First-principles data

* amorphous InGaZnO4 (a-InGaZnO4), Ga atom (bonded to 4 O; 3.34 Å from the defect) at an O vacancy holding one H (charge -1; as H on metal; the missing O was bonded to 1 In, 1 Ga and 2 Zn; nearest metals Ga at 2.0 Å, In at 2.1 Å, Zn at 2.3 Å, Zn at 2.4 Å and In at 3.6 Å): r2SCAN (remark: not checked against measurements; a learned potential made the glass; it may ionize in a larger cell; metals trap two of the electrons, and in HSE06 such forms are almost never as stable as charge +1; without the cell's charged background, about 0.2 eV higher per unit of positive charge; with the core hole its sign may differ) Ga 1s binding energy shift without final-state effects, relative to the Ga average in the defect-free film -0.15 eV, initial-state contribution to the Ga 1s binding energy shift, referenced to the same atom with no defect present 0.09 eV